DFT results

We ran r2SCAN on CaCuSb [P6₃/mmc] and found that its calculated VBM–CBM gap is 0.00 eV.
When Rb₂Zn₃S₄ [Ibam] is calculated with DD-r2SCANH with spin-orbit coupling, the calculated VBM–CBM gap is 4.76 eV.